Calculated properties

When Mg$_{2}$RuGa (P6$_{3}$/mmc) is calculated with DFT-PBEsol, the calculated band gap is 0.00 eV.
When Na2PdH4 (I4/mmm) is calculated with DFT-HSE06, the calculated band gap is 3.47 eV.
We ran DFT-r2SCAN on the MgSc$_{3}$In$_{2}$(10$\bar{1}$0) surface (P$\bar{3}$m1) (4.3 Å film) and found that its calculated band gap is 0.00 eV.
We ran HISS on Pb$_{2}$Sn$_{2}$S$_{3}$Se (R$\bar{3}$m) and found that its calculated band gap is 0.36 eV.
We ran DFT-HSE06 on the Cu$_{2}$ZrS$_{3}$(110) surface (C2/m) (10.9 Å film) and found that its calculated band gap is 1.73 eV.
When the SrCa$_{2}$MgAu$_{4}$(10$\bar{1}$0) surface (R$\bar{3}$m) (7.2 Å film) is calculated with DFT-HSE06, the calculated band gap is 0.00 eV.
When Zr$_{2}$TiGe$_{2}$ (P4/mbm) is calculated with WC, the calculated band gap is 0.00 eV.
We ran DFT-PBEsol on CsCl-type barium telluride and found that its calculated band gap is 0.64 eV.
When the BaZnBiSb(100) surface (I4/mmm) (11.3 Å film) is calculated with DFT-PBEsol, the calculated band gap is 0.00 eV.
When the (010) surface of PdAg5 (Cmmm) (12.0 Å film) is calculated with HSE12, the calculated band gap is 0.00 eV.
We ran optB88-vdW on the Ti$_{3}$W$_{3}$Al$_{2}$(10$\bar{1}$0) surface (R32) (6.1 Å film) and found that its calculated band gap is 0.00 eV.
When Na$_{2}$LiCoH$_{6}$ (Fm$\bar{3}$m) is calculated with DFT-HSE06, the calculated band gap is 4.60 eV.
When the CaRhSi(100) surface (P4/nmm) (6.1 Å film) is calculated with DFT (LDA), the calculated band gap is 0.00 eV.
When the Sr$_{3}$Au$_{4}$Cu$_{2}$(110) surface (C2/m) (8.3 Å film) is calculated with HSE12s, the calculated band gap is 0.00 eV.
We ran DFT-PBEsol on VMoIr$_{10}$ (Imm2) and found that its calculated band gap is 0.00 eV.
When Fe2Co5Pd5 (C2/m) is calculated with DFT-HSE06, the calculated band gap is 0.00 eV.
We ran DFT-r2SCAN on the Tl$_{2}$TiCl$_{2}$Br$_{4}$(110) surface (C2/m) (11.5 Å film) and found that its calculated band gap is 1.89 eV.
We ran DFT-HSE06 on the (100) surface of RbLiSe (P4/nmm) (6.8 Å film) and found that its calculated band gap is 2.68 eV.
We ran HSE06@PBE on Cd6Zn6S9Te2Se (P31m) and found that its calculated band gap is 1.55 eV.
When the InAlPSb(11$\bar{2}$0) surface (P3m1) (10.6 Å film) is calculated with mBEEF, the calculated band gap is 1.10 eV.
When SrZnSi (P-6m2) is calculated with r²SCAN+D3(BJ), the calculated band gap is 0.00 eV.
When rubidium indium diselenide (C2/m) is calculated with MN15, the calculated band gap is 2.86 eV.
We ran HISS on the Ca$_{2}$Pd$_{3}$Sb$_{2}$(100) surface (C2/m) (9.9 Å film) and found that its calculated band gap is 0.00 eV.
We ran r²SCAN+D3(BJ) on the (110) surface of Zr5TaZn4 (P4/mmm) (9.4 Å film) and found that its calculated band gap is 0.00 eV.
We ran DFT-PBEsol on a film with its surfaces parallel to the (11$\bar{2}$0) planes of LiYbPb (about 10 Å thick, with Ag for the outermost Li) and found that its calculated band gap is 0.00 eV.
We ran BEEF-vdW on the Mg$_{3}$Y$_{4}$Bi(11$\bar{2}$0) surface (R$\bar{3}$m) (10.6 Å film) and found that its calculated band gap is 0.00 eV.
We ran DFT-PBEsol on the YNb$_{2}$O$_{6}$(010) surface (C2/m) (3.8 Å film) and found that its calculated band gap is 0.00 eV.
When the La$_{3}$Rh$_{4}$Ga$_{2}$(010) surface (C2/m) (6.3 Å film) is calculated with DFT-HSE06, the calculated band gap is 0.00 eV.
We ran DFT-PBEsol on the (110) surface of ScPt2Si (Cmcm) (6.9 Å film) and found that its calculated band gap is 0.00 eV.
When the Mg$_{2}$Zn$_{3}$S$_{3}$Te$_{2}$(11$\bar{2}$0) surface (R3m) (4.1 Å film) is calculated with DFT-PBEsol, the calculated band gap is 2.93 eV.
When the ZrRhAs(010) surface (Pnma) (3.9 Å film) is calculated with DFT-HSE06, the calculated band gap is 0.00 eV.
We ran vdW-DF-cx on Y$_{3}$Zn$_{2}$Al$_{3}$ (Cmcm) and found that its calculated band gap is 0.00 eV.